* H-covered AlN(0001)-2×2 with N adatoms, neutral B atom on Al's site, 1.00 nm² cell: r²SCAN+rVV10 (remark: this method missed its lab check; includes a rearrangement of the surface; the dopant has lost some of that site's bonds) E_seg (atomic layer 5 → adatom-bearing site in layer 1, negative = favorable) -0.11 eV, total-energy difference E3 − E5 for segregation from the fifth to the third atomic layer -0.28 eV